crystal  space group  system  functional  remark  highest zone-center phonon [cm-1]
Ru2PtNiGe4  Pm  -  MACE-MPA-0 (machine-learned potential)  without LO-TO splitting  255
MgZn₅Se₃Te₃  P3m1  applied [112̄0]–[0001] shear of +3.38%  PBEsol  without LO-TO splitting  283